{"compound": "CdBeO2", "space_group": "I-42d", "method": "r²SCAN", "electrons per atom (filled shells, Cd 4d)": 9.9, "band centre from the valence band top (filled shells, Cd 4d) [eV]": -6.75, "electrons per atom (filled shells, O 2p)": 5.1, "band centre from the valence band top (filled shells, O 2p) [eV]": -2.16}
{"compound": "In12PtY4", "space_group": "#229", "method": "r²SCAN", "electrons per atom (filled shells, In 5p)": 2.0, "band centre from the Fermi level (filled shells, In 5p) [eV]": -3.36}